Computed values

Ti2Ta2Zn in Fmmm, (010) surface, 8.7 Å film / DFT-LDA / vacuum work function 3.99 eV
HfZr2 in P6/mmm, (10-10) slab, 12.9 Å thick film / r2SCAN+D3(BJ)-ATM / vacuum work function 3.17 eV
Sc5GeTe4 in I4/m, (100) slab, 13.7 Å thick film / r2SCAN meta-GGA / vacuum work function 3.19 eV
ZrNb2Mo in P4/mmm, (110) slab, 9.1 Å thick film / DFT-LDA / vacuum work function 3.97 eV